Calculated properties

## InGa3AsPSb2 (space group I212121)
MACE-MPA-0 (machine-learned potential) results
cell volume per atom: 27 Å^3/atom

## PbHg3SeTe3 (space group Pmm2)
PBEsol+D3(BJ) results
harmonic average of the effective mass of holes over crystal directions: 2.164 m_e